Calculated properties

gas-phase addition reaction of WOF4 with SiH2Cl2 giving W(SiH2ClO)ClF4 by ωB97M-V//ωB97X-D3(BJ) => κ_Eckart (highest TS, 100 °C) 1, κ_Eckart (highest TS, 200 °C) 1, κ_Eckart (highest TS, 300 °C) 1, κ_Eckart (highest TS, 400 °C) 1
reaction C6H6* → cyclo[CCHCHCHCHCH]* + H* on Si-terminated hexagonal MoSi2(10-11) by optB88-vdW//rev-vdW-DF2 (remark: not checked against measurements) => reaction energy relative to isolated adsorbed species, without coadsorbate interactions -0.19 eV